Computed values

- orthorhombic cobalt aluminum silicide (CoAl2Si) [Pnma, #62]: DFT-r2SCAN D_calc 4.33 g/cm^3, energy above the convex hull of competing phases 67 meV atom⁻¹, cohesive energy of the solid 4.43 eV per atom, DOS at the Fermi level 0.27 per eV per atom
- monoclinic barium copper nitride (Ba4CuN3) [C2/m, #12]: DFT-r2SCAN D_calc 4.93 g/cm^3, energy above the convex hull of competing phases 182 meV atom⁻¹, cohesive energy of the solid 3.70 eV per atom
- monoclinic aluminum titanium oxide (Al2TiO5) [C2/c, #15], spin-unpolarized: DFT-r2SCAN D_calc 4.02 g/cm^3, cohesive energy of the solid 6.52 eV per atom; vs experiment: Al2TiO5 (α, orthorhombic): density 3.68 g/cm³
- monoclinic calcium titanium selenide (Ca2TiSe4) [C2/m, #12]: DFT-r2SCAN D_calc 4.10 g/cm^3, energy above the convex hull of competing phases 171 meV atom⁻¹, cohesive energy of the solid 4.42 eV per atom
- tetragonal titanium vanadium iodide (TiVI6) [P42/m, #84]: r2SCAN+U+rVV10 D_calc 4.83 g/cm^3
- monoclinic cobalt tin fluoride (CoSnF4) [P21/c, #14]: r2SCAN+U+rVV10 D_calc 5.10 g/cm^3, energy above the convex hull of competing phases 6 meV atom⁻¹
- monoclinic lanthanum zirconium nitride (LaZr3N5) [C2/m, #12]: DFT-r2SCAN D_calc 6.55 g/cm^3, energy above the convex hull of competing phases 6 meV atom⁻¹, cohesive energy of the solid 6.80 eV per atom
- MnTcO3 [R-3]: r2SCAN+U D_calc 5.89 g/cm^3, energy above the convex hull of competing phases -12 meV atom⁻¹
- tetragonal hafnium titanium chromium carbide (HfTiCrC) [P4mm, #99]: DFT-r2SCAN D_calc 8.47 g/cm^3, energy above the convex hull of competing phases 101 meV atom⁻¹, cohesive energy of the solid 6.01 eV per atom, DOS at the Fermi level 0.34 per eV per atom
- orthorhombic niobium germanide (NbGe3) [Cmcm, #63]: DFT-r2SCAN D_calc 7.46 g/cm^3, energy above the convex hull of competing phases 274 meV atom⁻¹, cohesive energy of the solid 4.49 eV per atom, DOS at the Fermi level 0.47 per eV per atom
- tetragonal Li-Ta-Mo-Co compound Li2TaMoCo4 [P4/mmm, #123]: DFT-PBEsol D_calc 9.36 g/cm^3, energy above the convex hull of competing phases 202 meV atom⁻¹, DOS at the Fermi level 0.68 per eV per atom
- monoclinic copper magnesium cobalt oxide (CuMgCoO3) [P21/m, #11]: r2SCAN+U D_calc 5.44 g/cm^3, energy above the convex hull of competing phases 73 meV atom⁻¹